Ba1 La2 Se5 Zn1 (space group I4/mcm) (in the unit cell of BaLa2ZnS5) was studied in r2SCAN (remark: doubtful), where its orientationally averaged electronic relative permittivity εr,∞ equals 7.729 and its orientationally averaged refractive index in the long-wavelength limit equals 2.780.

Within MACE-MPA-0 (machine-learned potential), C1 Hf1 N2 V2 (space group I4mm) (remark: without LO-TO splitting) is found to have a maximum zone-center phonon frequency (no LO-TO splitting) of 603 cm-1.

Within PET-OMAD-S (machine-learned potential), ordered GaSi0.75Ge0.25Te (space group Cm) (remark: doubtful: it includes the strain energy of another functional's geometry) is found to have an E_form of -0.2 eV/atom.

Within PET-MAD-S 1.6 (machine-learned potential), Ca1 Cd2 Te4 Zn1 (space group R3m) (remark: doubtful: the cell is unstable against strain in DFT) is found to have a polycrystalline shear modulus in the Voigt-Reuss-Hill approximation of 7.73 GPa, a VRH-averaged elastic modulus E of 21.63 GPa, a C11 of 51.41 GPa, a C12 of 26.78 GPa, a C13 of 25.41 GPa and a C33 of 64.16 GPa.

Within HSE06, Pb2HfTiO6 (space group Imm2) is found to have a computed minimum direct band gap of 3.315 eV, a harmonic mean of the directional hole effective masses of 1.174 m₀, a polycrystalline shear modulus in the Voigt-Reuss-Hill approximation of 54.30 GPa, a VRH-averaged elastic modulus E of 141.5 GPa, a Hill-averaged Poisson ratio of 0.303 and a polycrystalline longitudinal elastic wave velocity vl of 4.713 km s⁻¹.

Ag1 Au1 Ca6 In4 (space group I4/mmm) was studied in PET-OMat-S (machine-learned potential) (remark: doubtful: it relaxed to a cell whose proportions differ from the given one's by over 8%), where its polycrystalline shear wave velocity equals 1.933 km s⁻¹ and its Debye characteristic temperature from elastic data equals 213.0 K.

As1 Co1 Te1 (space group Pmn21) was studied in PBEsol, where its density of states within about 0.2 eV of the Fermi energy equals 0.302 states/eV per atom, its polycrystalline shear modulus in the Voigt-Reuss-Hill approximation equals 79.99 GPa, its VRH-averaged elastic modulus E equals 197.7 GPa, its orientation-averaged ρλ product equals 40.97 10⁻¹⁶ Ω m², its Hill-averaged Poisson ratio equals 0.236 and its polycrystalline longitudinal elastic wave velocity vl equals 5.347 km s⁻¹.

Within r2SCAN+rVV10, Hg3 Se4 Sn2 Te1 (space group R3m) (remark: doubtful) is found to have a density of states within about 0.2 eV of the Fermi energy of 0.331 states/eV per atom.

Within HSE12s, BaCaAlAu2 (space group I-4m2) (on the lattice of BaCaMgAu2) is found to have a density of states within about 0.2 eV of the Fermi energy of 0.509 states/eV per atom.

Within PBEsol, Ni2In-type MnCoGe is found to have a lowest optical-branch frequency at the BZ center (negative for an imaginary mode) of 98.83 cm-1.

Within r2SCAN, MgSrAu2Zn2 (space group P-3m1) is found to have an atomic volume of 21 Å³ per atom.

Cl1 F2 Na3 (space group P-3m1) was studied in r2SCAN+rVV10, where its atomic volume equals 15 Å³ per atom.